Calculated properties

crystal & space group & theory & remark & largest atomic magnetic moment [μB] & magnetization [T] & magnitude of the spin polarization at the Fermi level [%] & E(lowest non-FM order) − E(FM) [meV per magnetic atom] \\
\hline
Ni2Bi & Cmcm & r²SCAN+rVV10 & the magnetic order is undecided & 0.39 & 0.13 & 22 & 3 \\